DFT results

With r2SCAN+U+rVV10, we obtain for NaTl2CrBr6 (space group P21/c) an average partial charge on sodium by Bader partitioning of 0.87 e, an average partial charge on thallium by Bader partitioning of 0.72 e, an average partial charge on chromium by Bader partitioning of 1.52 e and an average partial charge on bromine by Bader partitioning of -0.64 e. With r2SCAN meta-GGA, we obtain for Hf9Mo4Ge (space group P63/mmc) an average partial charge on hafnium by Bader partitioning of 0.85 e, an average partial charge on molybdenum by Bader partitioning of -1.36 e and an average partial charge on germanium by Bader partitioning of -2.18 e. With r2SCAN meta-GGA, we obtain for Sc₃SbN₂ (space group P6₃/mmc) an average partial charge on scandium by Bader partitioning of 1.68 e, an average partial charge on antimony by Bader partitioning of -1.08 e and an average partial charge on nitrogen by Bader partitioning of -1.98 e. With r2SCAN meta-GGA, we obtain for Na₂BiAsO₇C (space group P2₁/m) an average partial charge on sodium by Bader partitioning of 0.91 e, an average partial charge on bismuth by Bader partitioning of 2.00 e, an average partial charge on carbon by Bader partitioning of 2.34 e, an average partial charge on arsenic by Bader partitioning of 2.79 e and an average partial charge on oxygen by Bader partitioning of -1.28 e.